Relaxed structures from a DFT study of CH2CHCH2 adsorbed on Si-terminated NiSi2(111) precovered with 5.2 CH3 per nm²

They can include metastable forms and reference structures, such as a clean host or a free molecule. Learned potentials proposed many of the starting structures, and made any amorphous part.

A slab (C9H23Ni36Si72), relaxed in rev-vdW-DF2 with the first 54 atoms held:
140
Lattice="11.5344 0 0 -5.7672 9.9891 0 0 0 27.5" pbc="T T F"
Si 0 2.22 6
Si 3.845 2.22 6
Si 7.69 2.22 6
Si -1.922 5.55 6
Si 1.922 5.55 6
Si 5.767 5.55 6
Si -3.845 8.879 6
Si 0 8.879 6
Si 3.845 8.879 6
Ni 1.922 1.11 6.785
Ni 5.767 1.11 6.785
Ni 9.612 1.11 6.785
Ni 0 4.44 6.785
Ni 3.845 4.44 6.785
Ni 7.69 4.44 6.785
Ni -1.922 7.769 6.785
Ni 1.922 7.769 6.785
Ni 5.767 7.769 6.785
Si 0 0 7.57
Si 3.845 0 7.57
Si 7.69 0 7.57
Si -1.922 3.33 7.57
Si 1.922 3.33 7.57
Si 5.767 3.33 7.57
Si -3.845 6.659 7.57
Si 0 6.659 7.57
Si 3.845 6.659 7.57
Si 1.922 1.11 9.139
Si 5.767 1.11 9.139
Si 9.612 1.11 9.139
Si 0 4.44 9.139
Si 3.845 4.44 9.139
Si 7.69 4.44 9.139
Si -1.922 7.769 9.139
Si 1.922 7.769 9.139
Si 5.767 7.769 9.139
Ni 0 0 9.924
Ni 3.845 0 9.924
Ni 7.69 0 9.924
Ni -1.922 3.33 9.924
Ni 1.922 3.33 9.924
Ni 5.767 3.33 9.924
Ni -3.845 6.659 9.924
Ni 0 6.659 9.924
Ni 3.845 6.659 9.924
Si 0 2.22 10.709
Si 3.845 2.22 10.709
Si 7.69 2.22 10.709
Si -1.922 5.55 10.709
Si 1.922 5.55 10.709
Si 5.767 5.55 10.709
Si -3.845 8.879 10.709
Si 0 8.879 10.709
Si 3.845 8.879 10.709
Si -1.899 3.317 12.294
Si 1.949 3.305 12.294
Si 5.785 3.301 12.294
Si 0.038 6.639 12.291
Si 3.87 6.641 12.307
Si 7.698 6.639 12.292
Si -5.752 9.982 12.29
Si -1.901 9.972 12.283
Si 1.959 9.978 12.29
Ni 0.025 2.213 13.034
Ni 3.866 2.182 13.038
Ni 7.711 2.208 13.036
Ni -1.898 5.548 13.015
Ni 1.949 5.516 13.043
Ni 5.789 5.509 13.042
Ni -3.837 8.869 13.027
Ni 0.043 8.87 13.027
Ni 3.872 8.867 13.07
Si 1.923 1.104 13.835
Si 5.812 1.103 13.83
Si 9.636 1.115 13.811
Si 0.017 4.412 13.849
Si 3.869 4.399 13.806
Si 7.723 4.408 13.85
Si 1.942 7.737 13.814
Si 5.801 7.732 13.81
Si -1.898 7.772 13.753
Si -1.885 5.567 15.391
Si 3.885 2.169 15.48
Si 1.932 5.449 15.525
Si 5.831 5.447 15.524
Si 3.888 8.713 15.544
Si -3.817 8.855 15.457
Si 0.055 8.853 15.455
Si -0.015 2.179 15.557
Si 7.794 2.175 15.558
Ni 9.661 0.911 16.038
Ni 3.88 4.374 16.049
Ni -1.882 7.78 15.987
Ni 1.962 1.076 16.08
Ni 5.812 1.075 16.075
Ni -0.04 4.408 16.116
Ni 7.805 4.406 16.117
Ni 1.929 7.659 16.062
Ni 5.848 7.657 16.055
Si 1.922 3.281 16.943
Si 5.843 3.28 16.939
Si -3.751 6.632 16.901
Si -0.014 6.635 16.905
Si 3.887 6.567 16.937
Si -5.699 9.886 16.918
Si 1.942 9.894 16.913
Si -1.882 9.97 16.899
Si -1.882 4.203 17.632
H 9.665 1.77 18.378
C -3.196 6.555 18.739
C -0.587 6.571 18.739
C 1.929 3.292 18.846
C 5.788 3.301 18.841
C 3.898 6.609 18.843
C -5.6 9.782 18.816
C 1.846 9.873 18.816
C 9.664 2.757 18.861
C -1.887 5.747 18.861
H -0.707 7.596 19.134
H 1.082 9.142 19.121
H -4.636 9.321 19.082
H 7.322 0.871 19.198
H 1.132 2.636 19.221
H 5.02 2.603 19.204
H 2.89 2.919 19.228
H 6.76 2.992 19.25
H 1.755 4.307 19.232
H 5.561 4.312 19.211
H 3.237 5.829 19.246
H 4.917 6.445 19.224
H -3.097 7.574 19.154
H 3.541 7.583 19.204
H 5.124 9.159 19.219
H 0.115 0.785 19.283
H 7.533 6.045 19.298
H 0.22 6.086 19.315
H 2.809 9.595 19.268
H -0.975 2.847 19.496
H 8.785 2.831 19.521
H -1.884 5.275 19.863

A slab (C9H23Ni36Si72), relaxed in rev-vdW-DF2 with the first 54 atoms held:
140
Lattice="11.5344 0 0 -5.7672 9.9891 0 0 0 27.5" pbc="T T F"
Si 0 2.22 6
Si 3.845 2.22 6
Si 7.69 2.22 6
Si -1.922 5.55 6
Si 1.922 5.55 6
Si 5.767 5.55 6
Si -3.845 8.879 6
Si 0 8.879 6
Si 3.845 8.879 6
Ni 1.922 1.11 6.785
Ni 5.767 1.11 6.785
Ni 9.612 1.11 6.785
Ni 0 4.44 6.785
Ni 3.845 4.44 6.785
Ni 7.69 4.44 6.785
Ni -1.922 7.769 6.785
Ni 1.922 7.769 6.785
Ni 5.767 7.769 6.785
Si 0 0 7.57
Si 3.845 0 7.57
Si 7.69 0 7.57
Si -1.922 3.33 7.57
Si 1.922 3.33 7.57
Si 5.767 3.33 7.57
Si -3.845 6.659 7.57
Si 0 6.659 7.57
Si 3.845 6.659 7.57
Si 1.922 1.11 9.139
Si 5.767 1.11 9.139
Si 9.612 1.11 9.139
Si 0 4.44 9.139
Si 3.845 4.44 9.139
Si 7.69 4.44 9.139
Si -1.922 7.769 9.139
Si 1.922 7.769 9.139
Si 5.767 7.769 9.139
Ni 0 0 9.924
Ni 3.845 0 9.924
Ni 7.69 0 9.924
Ni -1.922 3.33 9.924
Ni 1.922 3.33 9.924
Ni 5.767 3.33 9.924
Ni -3.845 6.659 9.924
Ni 0 6.659 9.924
Ni 3.845 6.659 9.924
Si 0 2.22 10.709
Si 3.845 2.22 10.709
Si 7.69 2.22 10.709
Si -1.922 5.55 10.709
Si 1.922 5.55 10.709
Si 5.767 5.55 10.709
Si -3.845 8.879 10.709
Si 0 8.879 10.709
Si 3.845 8.879 10.709
Si -1.889 3.315 12.293
Si 1.954 3.312 12.293
Si 5.799 3.315 12.295
Si -3.812 6.643 12.279
Si 0.031 6.643 12.278
Si 3.875 6.644 12.291
Si -5.741 9.971 12.3
Si -1.895 9.97 12.292
Si 1.951 9.973 12.3
Ni 0.035 2.208 13.047
Ni 3.879 2.204 13.044
Ni 7.723 2.211 13.049
Ni -1.885 5.535 13.027
Ni 1.952 5.529 13.026
Ni 5.805 5.534 13.027
Ni -3.813 8.854 13.035
Ni 0.025 8.855 13.034
Ni 3.871 8.857 13.06
Si 1.956 1.082 13.797
Si 5.802 1.082 13.8
Si 9.646 1.093 13.806
Si 0.032 4.426 13.829
Si 3.88 4.431 13.796
Si 7.73 4.431 13.821
Si -1.891 7.747 13.837
Si 1.947 7.743 13.823
Si 5.801 7.747 13.826
Si -1.865 5.52 15.438
Si 0.058 2.189 15.525
Si 3.899 2.192 15.529
Si 7.742 2.202 15.529
Si 1.98 5.514 15.47
Si 5.818 5.521 15.468
Si -3.787 8.847 15.476
Si 3.894 8.842 15.535
Si 0.045 8.851 15.476
Ni 1.981 1.074 16.041
Ni 5.821 1.082 16.045
Ni 3.903 4.413 16.036
Ni 9.663 1.083 16.054
Ni 0.054 4.416 16.089
Ni 7.75 4.43 16.078
Ni -1.87 7.726 16.107
Ni 1.957 7.726 16.079
Ni 5.828 7.733 16.083
Si -1.866 3.31 16.938
Si 1.992 3.3 16.929
Si 5.819 3.307 16.927
Si -3.798 6.63 16.901
Si 0.047 6.611 16.915
Si 3.895 6.618 16.938
Si -5.708 9.962 16.931
Si -1.867 9.956 16.931
Si 1.966 9.955 16.924
C 2.032 3.288 18.832
C 5.851 3.346 18.832
C 3.883 6.638 18.843
C -1.86 9.856 18.832
C 1.935 9.86 18.825
C -5.693 9.955 18.839
C -1.886 3.334 18.882
H -1.136 9.089 19.145
H 0.992 9.398 19.149
H 0.512 0.897 19.224
H 2.786 2.577 19.197
H 6.575 2.619 19.224
H 8.807 2.688 19.175
H -0.957 2.85 19.216
H 1.057 2.991 19.24
H 4.861 3.11 19.247
H 2.274 4.291 19.21
H 6.146 4.35 19.173
H 4.57 5.873 19.234
H 2.868 6.444 19.221
H 4.216 7.616 19.215
H -5.092 9.107 19.198
H 2.761 9.234 19.187
H -2.853 9.552 19.192
H 4.822 9.86 19.239
H 4.183 0.826 19.294
H 7.786 0.864 19.288
C -2.035 4.705 19.429
H 8.487 5.123 19.398
H -0.006 5.119 19.93
C -1.035 5.481 19.876
H -1.224 6.494 20.233

A slab (C9H23Ni36Si72), relaxed in rev-vdW-DF2 with the first 54 atoms held:
140
Lattice="11.5344 0 0 -5.7672 9.9891 0 0 0 27.5" pbc="T T F"
Si 0 2.22 6
Si 3.845 2.22 6
Si 7.69 2.22 6
Si -1.922 5.55 6
Si 1.922 5.55 6
Si 5.767 5.55 6
Si -3.845 8.879 6
Si 0 8.879 6
Si 3.845 8.879 6
Ni 1.922 1.11 6.785
Ni 5.767 1.11 6.785
Ni 9.612 1.11 6.785
Ni 0 4.44 6.785
Ni 3.845 4.44 6.785
Ni 7.69 4.44 6.785
Ni -1.922 7.769 6.785
Ni 1.922 7.769 6.785
Ni 5.767 7.769 6.785
Si 0 0 7.57
Si 3.845 0 7.57
Si 7.69 0 7.57
Si -1.922 3.33 7.57
Si 1.922 3.33 7.57
Si 5.767 3.33 7.57
Si -3.845 6.659 7.57
Si 0 6.659 7.57
Si 3.845 6.659 7.57
Si 1.922 1.11 9.139
Si 5.767 1.11 9.139
Si 9.612 1.11 9.139
Si 0 4.44 9.139
Si 3.845 4.44 9.139
Si 7.69 4.44 9.139
Si -1.922 7.769 9.139
Si 1.922 7.769 9.139
Si 5.767 7.769 9.139
Ni 0 0 9.924
Ni 3.845 0 9.924
Ni 7.69 0 9.924
Ni -1.922 3.33 9.924
Ni 1.922 3.33 9.924
Ni 5.767 3.33 9.924
Ni -3.845 6.659 9.924
Ni 0 6.659 9.924
Ni 3.845 6.659 9.924
Si 0 2.22 10.709
Si 3.845 2.22 10.709
Si 7.69 2.22 10.709
Si -1.922 5.55 10.709
Si 1.922 5.55 10.709
Si 5.767 5.55 10.709
Si -3.845 8.879 10.709
Si 0 8.879 10.709
Si 3.845 8.879 10.709
Si -1.884 3.307 12.293
Si 1.954 3.319 12.291
Si 5.789 3.321 12.293
Si 0.023 6.646 12.286
Si -3.822 6.662 12.29
Si 3.86 6.652 12.279
Si -5.734 9.975 12.3
Si -1.889 9.985 12.301
Si 1.954 9.961 12.296
Ni 0.039 2.213 13.043
Ni 7.721 2.193 13.04
Ni -1.903 5.53 13.009
Ni 1.94 5.536 13.014
Ni 5.777 5.553 13.031
Ni 0.027 8.858 13.036
Ni 3.88 2.225 13.06
Ni -3.799 8.872 13.05
Ni 3.879 8.858 13.057
Si 7.7 4.428 13.732
Si 1.956 1.1 13.807
Si 5.795 1.073 13.796
Si 9.655 1.095 13.81
Si 0.039 4.44 13.843
Si 3.842 4.45 13.829
Si 1.942 7.742 13.83
Si -1.875 7.751 13.847
Si 5.822 7.762 13.843
Si -1.918 5.491 15.389
Si 0.087 2.247 15.521
Si 3.894 2.207 15.529
Si 7.738 2.168 15.502
Si 5.794 5.526 15.457
Si 1.935 5.584 15.496
Si -3.734 8.845 15.527
Si 3.999 8.909 15.497
Si 0.084 8.8 15.558
Ni 5.809 1.07 16.029
Ni 7.698 4.39 15.96
Ni 1.985 1.086 16.051
Ni 9.705 1.142 16.06
Ni 3.866 4.434 16.074
Ni 0.011 4.479 16.105
Ni -1.829 7.662 16.111
Ni 5.886 7.732 16.113
Ni 2.11 7.82 16.059
Si 7.767 0.014 16.915
Si 1.946 3.346 16.937
Si 5.798 3.3 16.877
Si -1.906 3.352 16.9
Si -3.766 6.567 16.912
Si 3.946 6.64 16.913
Si -1.844 9.93 16.923
Si -5.685 9.986 16.936
Si -0.69 6.184 17.628
H 1.455 7.338 18.411
C -2.105 3.888 18.737
C -3.375 6.17 18.749
C 7.794 0.108 18.82
C 1.935 3.304 18.843
C 5.684 3.327 18.775
C -1.862 9.883 18.826
C 5.78 9.941 18.837
C -2.029 5.425 18.86
C 0.59 6.843 18.872
H 8.158 1.098 19.132
H 4.736 2.865 19.081
H 5.679 4.367 19.134
H 2.545 2.474 19.226
H 6.509 2.777 19.248
H 0.906 3.171 19.208
H 8.499 3.483 19.168
H 2.334 4.25 19.236
H 7.329 5.619 19.221
H -1.029 9.261 19.183
H 2.701 9.332 19.229
H -4.88 9.411 19.241
H -2.801 9.44 19.186
H 4.877 9.399 19.154
H 1.024 9.938 19.239
H 4.01 0.898 19.26
H -0.013 0.97 19.254
H -1.269 3.429 19.294
H -3.302 7.143 19.266
H 0.957 5.988 19.463
H 0.102 7.545 19.568
H -1.612 5.652 19.86

A slab (C9H23Ni36Si72), relaxed in rev-vdW-DF2 with the first 54 atoms held:
140
Lattice="11.5344 0 0 -5.7672 9.9891 0 0 0 27.5" pbc="T T F"
Si 0 2.22 6
Si 3.845 2.22 6
Si 7.69 2.22 6
Si -1.922 5.55 6
Si 1.922 5.55 6
Si 5.767 5.55 6
Si -3.845 8.879 6
Si 0 8.879 6
Si 3.845 8.879 6
Ni 1.922 1.11 6.785
Ni 5.767 1.11 6.785
Ni 9.612 1.11 6.785
Ni 0 4.44 6.785
Ni 3.845 4.44 6.785
Ni 7.69 4.44 6.785
Ni -1.922 7.769 6.785
Ni 1.922 7.769 6.785
Ni 5.767 7.769 6.785
Si 0 0 7.57
Si 3.845 0 7.57
Si 7.69 0 7.57
Si -1.922 3.33 7.57
Si 1.922 3.33 7.57
Si 5.767 3.33 7.57
Si -3.845 6.659 7.57
Si 0 6.659 7.57
Si 3.845 6.659 7.57
Si 1.922 1.11 9.139
Si 5.767 1.11 9.139
Si 9.612 1.11 9.139
Si 0 4.44 9.139
Si 3.845 4.44 9.139
Si 7.69 4.44 9.139
Si -1.922 7.769 9.139
Si 1.922 7.769 9.139
Si 5.767 7.769 9.139
Ni 0 0 9.924
Ni 3.845 0 9.924
Ni 7.69 0 9.924
Ni -1.922 3.33 9.924
Ni 1.922 3.33 9.924
Ni 5.767 3.33 9.924
Ni -3.845 6.659 9.924
Ni 0 6.659 9.924
Ni 3.845 6.659 9.924
Si 0 2.22 10.709
Si 3.845 2.22 10.709
Si 7.69 2.22 10.709
Si -1.922 5.55 10.709
Si 1.922 5.55 10.709
Si 5.767 5.55 10.709
Si -3.845 8.879 10.709
Si 0 8.879 10.709
Si 3.845 8.879 10.709
Si -1.89 3.305 12.28
Si 1.954 3.322 12.304
Si 5.795 3.303 12.281
Si -3.813 6.638 12.288
Si 0.032 6.648 12.289
Si 3.879 6.649 12.288
Si -5.738 9.965 12.299
Si -1.887 9.962 12.301
Si 1.955 9.964 12.277
Ni 0.029 2.2 13.046
Ni 3.88 2.195 13.045
Ni 7.722 2.193 13.01
Ni -1.891 5.525 13.023
Ni 5.805 5.523 13.022
Ni -3.812 8.844 13.045
Ni 1.957 5.568 13.065
Ni 0.052 8.855 13.058
Ni 3.868 8.856 13.053
Si 1.955 1.079 13.788
Si 5.809 1.092 13.816
Si 9.64 1.092 13.811
Si 0.034 4.424 13.781
Si 3.882 4.42 13.774
Si 7.726 4.409 13.783
Si -1.879 7.743 13.802
Si 5.795 7.739 13.808
Si 1.964 7.767 13.896
Si 7.747 2.202 15.414
Si 0.065 2.182 15.507
Si 3.896 2.17 15.51
Si -1.884 5.486 15.471
Si 5.847 5.482 15.469
Si 1.986 5.552 15.494
Si -3.789 8.805 15.519
Si 0.06 8.838 15.485
Si 3.908 8.843 15.479
Ni 1.977 1.039 16.029
Ni 0.071 4.413 16.027
Ni 3.895 4.398 16.016
Ni 7.751 4.388 16.033
Ni 5.828 1.076 16.078
Ni 9.67 1.08 16.072
Ni -1.852 7.705 16.052
Ni 5.812 7.698 16.059
Ni 1.99 7.78 16.242
Si 7.749 0.088 16.868
Si -1.858 3.307 16.92
Si 1.98 3.275 16.891
Si 5.826 3.304 16.922
Si -3.785 6.597 16.94
Si 0.017 6.581 16.893
Si 3.951 6.566 16.894
Si -5.709 9.934 16.913
Si -1.872 9.936 16.913
C 2.001 7.511 18.394
C 3.268 6.718 18.683
C 0.645 6.883 18.685
C 1.979 3.217 18.799
C 5.787 3.339 18.828
C -1.805 3.35 18.824
C -3.784 6.616 18.848
H 2.072 8.521 18.818
C -1.827 9.929 18.819
C 5.719 9.932 18.816
H 1.457 2.313 19.143
H 3.072 5.725 19.115
H 4.926 9.238 19.134
H -0.305 0.943 19.189
H 3.623 0.913 19.219
H 5.103 2.568 19.209
H 8.965 2.675 19.238
H -0.819 3.03 19.189
H 6.791 3.129 19.225
H 3.009 3.19 19.182
H 1.474 4.094 19.226
H 5.454 4.321 19.196
H -1.992 4.371 19.188
H 7.045 5.869 19.24
H -2.779 6.392 19.236
H -4.089 7.605 19.217
H -0.027 7.591 19.194
H -2.496 9.153 19.218
H -0.802 9.727 19.163
H 0.702 5.964 19.288
H 3.959 7.258 19.349
H -4.863 9.619 19.269

A slab (C9H23Ni36Si72), relaxed in rev-vdW-DF2 with the first 54 atoms held:
140
Lattice="11.5344 0 0 -5.7672 9.9891 0 0 0 27.5" pbc="T T F"
Si 0 2.22 6
Si 3.845 2.22 6
Si 7.69 2.22 6
Si -1.922 5.55 6
Si 1.922 5.55 6
Si 5.767 5.55 6
Si -3.845 8.879 6
Si 0 8.879 6
Si 3.845 8.879 6
Ni 1.922 1.11 6.785
Ni 5.767 1.11 6.785
Ni 9.612 1.11 6.785
Ni 0 4.44 6.785
Ni 3.845 4.44 6.785
Ni 7.69 4.44 6.785
Ni -1.922 7.769 6.785
Ni 1.922 7.769 6.785
Ni 5.767 7.769 6.785
Si 0 0 7.57
Si 3.845 0 7.57
Si 7.69 0 7.57
Si -1.922 3.33 7.57
Si 1.922 3.33 7.57
Si 5.767 3.33 7.57
Si -3.845 6.659 7.57
Si 0 6.659 7.57
Si 3.845 6.659 7.57
Si 1.922 1.11 9.139
Si 5.767 1.11 9.139
Si 9.612 1.11 9.139
Si 0 4.44 9.139
Si 3.845 4.44 9.139
Si 7.69 4.44 9.139
Si -1.922 7.769 9.139
Si 1.922 7.769 9.139
Si 5.767 7.769 9.139
Ni 0 0 9.924
Ni 3.845 0 9.924
Ni 7.69 0 9.924
Ni -1.922 3.33 9.924
Ni 1.922 3.33 9.924
Ni 5.767 3.33 9.924
Ni -3.845 6.659 9.924
Ni 0 6.659 9.924
Ni 3.845 6.659 9.924
Si 0 2.22 10.709
Si 3.845 2.22 10.709
Si 7.69 2.22 10.709
Si -1.922 5.55 10.709
Si 1.922 5.55 10.709
Si 5.767 5.55 10.709
Si -3.845 8.879 10.709
Si 0 8.879 10.709
Si 3.845 8.879 10.709
Si -1.893 3.309 12.288
Si 1.956 3.317 12.293
Si 5.795 3.314 12.294
Si -3.821 6.649 12.291
Si 0.025 6.64 12.279
Si 3.874 6.658 12.297
Si -5.732 9.976 12.304
Si -1.889 9.972 12.296
Si 1.962 9.962 12.297
Ni 0.035 2.211 13.036
Ni 3.879 2.204 13.047
Ni 7.72 2.192 13.025
Ni -1.897 5.53 13.022
Ni 1.95 5.541 13.024
Ni 5.79 5.537 13.027
Ni -3.806 8.863 13.04
Ni 0.034 8.85 13.03
Ni 3.89 8.871 13.085
Si 1.947 1.09 13.805
Si 5.803 1.078 13.797
Si 9.647 1.109 13.843
Si 0.031 4.431 13.815
Si 3.869 4.432 13.796
Si 7.715 4.417 13.783
Si -1.887 7.745 13.826
Si 1.959 7.753 13.83
Si 5.815 7.746 13.851
Si -1.888 5.51 15.431
Si 0.068 2.208 15.505
Si 3.899 2.195 15.521
Si 7.728 2.171 15.489
Si 1.968 5.531 15.463
Si 5.8 5.522 15.494
Si 0.058 8.837 15.47
Si -3.765 8.855 15.512
Si 3.929 8.865 15.569
Ni 1.982 1.086 16.049
Ni 5.81 1.059 16.042
Ni 3.877 4.418 16.037
Ni 7.708 4.388 16.019
Ni 9.675 1.125 16.107
Ni 0.04 4.434 16.07
Ni -1.854 7.713 16.086
Ni 1.99 7.745 16.09
Ni 5.869 7.73 16.116
Si 1.963 3.315 16.923
Si 5.793 3.287 16.908
Si -1.91 3.382 16.945
Si 0.064 6.634 16.908
Si 3.905 6.621 16.948
Si -1.867 9.946 16.928
Si 1.97 9.972 16.942
Si -3.745 6.547 16.956
Si -5.695 9.974 16.953
C 5.655 3.249 18.811
C 1.84 3.348 18.826
C -1.921 9.843 18.831
C 1.959 9.974 18.849
C 3.892 6.633 18.856
C -5.733 9.977 18.862
C -2.127 3.877 18.967
C -3.463 6.039 18.976
H 4.895 2.511 19.1
C -2.256 5.291 19.118
H -2.687 9.113 19.13
H -0.353 0.946 19.239
H 7.396 0.962 19.23
H 1.047 2.663 19.159
H 5.353 4.229 19.206
H 1.581 4.367 19.155
H 7.144 5.504 19.209
H -1.326 5.867 19.184
H 3.197 5.871 19.234
H 3.555 7.613 19.223
H 1.275 9.197 19.221
H 5.152 9.17 19.228
H -0.95 9.497 19.213
H 2.966 9.773 19.24
H 3.599 0.822 19.291
H 2.784 3.048 19.303
H 6.602 2.953 19.284
H 8.535 3.279 19.253
H 4.897 6.435 19.258
H -4.724 9.82 19.267
H -1.194 3.468 19.379
H -3.432 7.037 19.433
